First-principles data

Sc4C2SbP (Amm2) | PBEsol | volume 16.4 Å³/atom
Co2PtNi3 (Amm2) | optPBE-vdW | magnetic moment 0.95 μB/atom
Zr4PdAg (P4/mmm) | vdW-DF | theoretical band gap 0.00 eV
CuZnMgSrSi₂ (C2/m) | HSE06 | volume 19.3 Å³/atom
AlTi₂N (R3m), neutral native aluminum interstitial (Alᵢ), relative to the pure elements, supercell of 28 atoms | SCAN (remark: doubtful: it includes the strain energy of another functional's geometry) | formation energy 1.88 eV
PdPtRhTi (P1̄) | PET-OMat-S (machine-learned potential) | bulk modulus 214 GPa
VHf₄N₄(110) (I4/m), 9.8 Å thick | r2SCAN | surface energy 2.89 J/m2
MgCdSSe (Pmc21), (010) surface, 21.5 Å film | HSE06 | theoretical band gap 2.68 eV
GaFe₄Hf₅ (P4/mmm) | PBEsol (remark: without LO-TO splitting) | highest zone-center phonon 236 cm-1
Ga₂Au₂HfBa(112̄0) (P6̄m2), 6.7 Å thick | HSE06 | theoretical band gap 0.00 eV
ZnCuRh₂Sc₄ (R3̄m) | PBEsol | density of states within about 0.2 eV of the Fermi level 0.632 states/eV per atom | shear modulus (Hill average) 41.47 GPa | Young's modulus (Hill average) 111.5 GPa | elastic constant C11 179.8 GPa | elastic constant C12 92.51 GPa | elastic constant C13 86.44 GPa
SnGa₂Au₂Sr (P3̄m1) | PBEsol | lowest optical phonon at the zone centre (negative if imaginary) 36.52 cm⁻¹
YLa₄Ca(110) (P4/mmm), 10.4 Å thick | r2SCAN | surface energy 0.76 J/m2
ordered Zr₀.₅Ti₀.₅Se₂, sheet | HSE06 | lattice constant a 3.673 Å | lattice constant b 6.368 Å | mean distance to the nearest neighbour 2.585 Å | height between the outermost atoms 3.116 Å | mean distance from Zr to its 6 nearest neighbours 2.668 Å
Ge (germanium), chromium on a lattice site (Cr_Ge), on 1 of 54 sublattice sites | r2SCAN0 | net spin moment of the cell 2 μB | largest spin moment on one atom 3.392 μB
CoMg (Fd3̄m), manganese substitutional on cobalt (Mn_Co) (site 1 of 2), on 1 of 12 sublattice sites | r2SCAN (remark: doubtful) | substitution energy -0.10 eV
CaSr₂AsPO₈ (R3m) | r2SCAN0 | theoretical band gap 7.66 eV
rock-salt strontium monosulfide(110), 6.3 Å thick | r2SCAN | surface energy 0.99 J/m2
AuPtRh₂Mg₄ (R3̄m) | HSE06 | density of states within about 0.2 eV of the Fermi level 0.120 states/eV per atom
BiFeSc₄(001) (C2/c), 5.2 Å thick | PBEsol | work function 3.16 eV
GaIn₄As₄Sb(100) (I4̄m2), 8.6 Å thick | sX-LDA | theoretical band gap 0.90 eV
Sr3Cu2Fe2As4 (P-3m1) | BEEF-vdW | density of states within about 0.4 eV of the Fermi level 0.501 states/eV per atom | spin polarisation near the Fermi level -30.42 % | largest spin moment on one atom 2.732 μB
Cd₆YLa (P4/mmm) | PBEsol | density of states within about 0.4 eV of the Fermi level 0.370 states/eV per atom | shear modulus (Hill average) 24.73 GPa | Young's modulus (Hill average) 65.84 GPa | elastic constant C11 105.1 GPa | elastic constant C12 35.39 GPa | elastic constant C13 55.09 GPa
NiCs₂Po₂(100) (Immm), 7.9 Å thick | r2SCAN | mean distance to the nearest neighbour 2.932 Å | distance between the film's outermost nuclei 7.337 Å | shortest distance between two atoms 2.423 Å